hybrid DFT (HSE06) gives a missing O atom neighboring a Lu-for-Hf substitution in baddeleyite-type hafnium dioxide (in its lowest form at each charge) (remark: not checked against measurements) a relaxation volume (charge -1, Fermi level at the valence band top) of 3.8 Å³, a relaxation volume (charge -1, Fermi level at the conduction band bottom) of 3.8 Å³, a slope of the formation energy with tensile biaxial strain in the (001) plane (charge -1, Fermi level at the valence band top) of -112 meV/% and a slope of the formation energy with tensile strain under uniaxial stress along [100] (charge -1, Fermi level at the valence band top) of -65 meV/%.